Calculated properties

GeO [Imm2]
functional: r²SCAN+rVV10
volume per atom: 19.8 Å3/atom

YbIn₂Se₄ [Cccm, No. 66]
functional: r²SCAN+rVV10
bulk/shear modulus ratio: 2.19
longitudinal elastic wave velocity (vl): 3.18 km/s
shear-wave speed cs: 1.70 km/s
Debye sound velocity vD: 1.90 km/s
Debye temperature TD: 189 K
lower limit of lattice thermal conductivity: 0.41 W/(m K)

Zr₅P₂Se₄ [R3̄m, No. 166]
functional: r²SCAN+rVV10
volume per atom: 20.8 Å3/atom

Zr₅In [P6̄2m, No. 189]
functional: r²SCAN
lightness in the CIE L*a*b* color space: 82
CIELAB a*: 0.00
yellowness (b*): 4
CIE 1976 a,b chroma: 4

LaRhSi₂ [Pnma, No. 62]
functional: r²SCAN
absorption cross section per particle volume (C_abs/V) for a small sphere immersed in water, 400 to 700 nm: 16 μm²/μm³
absorption cross section per particle volume (C_abs/V) for a small sphere immersed in water, 700 to 1350 nm: 5.3 μm²/μm³

K₄SnBr₆ [R3̄c, No. 167]
functional: r²SCAN+rVV10 shifted to the HSE06 gap
static index of refraction (electronic only): 1.85
high-frequency dielectric constant ε∞: 3.43
optical constant n at 589 nm: 1.92
Δn (long-wavelength limit): 0.004
birefringence (λ = 589 nm): 0.005
V-number: 16

NiRhCuSb [F-43m]
functional: r²SCAN
absorption cross section per particle volume (C_abs/V) for a small sphere immersed in water, 400 to 700 nm: 20 μm²/μm³
absorption cross section per particle volume (C_abs/V) for a small sphere immersed in water, 700 to 1350 nm: 8.3 μm²/μm³

Cs₃AsO₃S [P2₁/m, No. 11]
functional: r²SCAN+rVV10
hole effective mass along the b axis: 4.7 mₑ
hole effective mass mh* at 8° from [100]: 7.3 mₑ
effective hole mass along a direction tilted 8° from the normal to the a–b plane: 28 mₑ

Y7Cu3Te12 [P1]
functional: r²SCAN+rVV10
average Bader charge of Y: 1.84 e
average Bader charge of Cu: 0.20 e
average Bader charge of Te: -1.12 e

Ca₃Au₂ [P4/mbm, No. 127]
functional: r²SCAN
absorption cross section per particle volume (C_abs/V) for a small sphere immersed in water, 400 to 700 nm: 50 μm²/μm³
absorption cross section per particle volume (C_abs/V) for a small sphere immersed in water, 700 to 1350 nm: 4.8 μm²/μm³

Ba₂GeSi [Amm2, No. 38]
functional: r²SCAN
volume per atom: 32.4 Å3/atom

NiRh₄ZnIn₂ [P4/mmm, No. 123]
functional: r²SCAN
average QTAIM atomic volume of Ni: 11.4 Å^3
average QTAIM atomic volume of Rh: 16.9 Å^3
average QTAIM atomic volume of Zn: 11.2 Å^3
average QTAIM atomic volume of In: 13.8 Å^3

Sr₃W₂O₉ [C2/c, No. 15]
functional: r²SCAN shifted to the HSE06 gap
photon energy hν at the 1 per micron onset of direct absorption: 4.53 eV
calculated onset–gap separation (E_onset − E_gap): 0.21 eV
photon energy hν at the 10 per micron onset of direct absorption: 5.03 eV
direct absorption coefficient at 589 nm: 0.00 per μm
η_max of an ideal 0.5 μm thick solar cell (direct transitions only): 0.0 %

SrMg₂Pd [Cmcm, No. 63]
functional: r²SCAN
strontium 4d density of states at the Fermi energy per eV per strontium atom: 0.91
palladium 4d density of states at the Fermi energy per eV per palladium atom: 0.13

LaNiRhSbP [P4/nmm, No. 129]
functional: r²SCAN
phosphorus 3p density of states at the Fermi energy per eV per phosphorus atom: 0.31

Zr₅Au₃S [P6₃/mcm, No. 193]
functional: r²SCAN
zirconium 4d density of states at the Fermi energy per eV per zirconium atom: 1.22
gold 5d density of states at the Fermi energy per eV per gold atom: 0.16
sulfur 3p density of states at the Fermi energy per eV per sulfur atom: 0.087